| Crystal | Symmetry | Case | Method | Total spin moment per cell [μ_B] | Maximum spin magnetic moment on a single atom [μ_B] |
|---|---|---|---|---|---|
| sodium silver gallium sulfide (NaAgGa2S4) | I-4 | neutral vacant Ga site (site 2 of 2), 32-atom supercell | WC | 2.986 | 0.343 |